Calculated properties

Mo4AlS8 [I-4m2], Br substituting for S (3-fold site), 1 in 16
functional: DFT-PBEsol
remark: doubtful: the result may owe much to the strain of another method's geometry
spin polarisation in the vicinity of the Fermi level: -5.19 %

hexagonal FeMnIn2O6 [No. 187], neutral vacant indium site (VIn), 30-atom host supercell
functional: DFT-PBE
remark: doubtful
spin polarisation in the vicinity of the Fermi level: 4.44 %